Computed values

lanthanum titanium iron oxide La$_2$TiFeO$_6$ [P4/mmm, no. 123]
functional: DFT (PBEsol)
near-Fermi-level density of states (DOS, window half-width ≈ 0.2 eV): 0.395 states/eV per atom
spin polarization ratio near the Fermi energy: -59.54 %

Au2Ni3Sn2 [Cm]
functional: MACE-MPA-0 (machine-learned potential)
average volume per atom: 17.1 Å3/atom

scandium iron vanadium oxide ScFe$_2$VO$_6$ [Cmc2$_1$, no. 36]
functional: PBE+U
net magnetization: 0.00 μB/atom

ordered ZnGe$_{0.5}$Si$_{0.5}$N$_2$ [P2$_1$, no. 4]
functional: DFT (PBE)
theoretical E$_{gap}$: 2.56 eV